PbB2Se4 in I422 / DFT-r2SCAN / lattice constant a: 7.533 Å / c lattice constant: 5.512 Å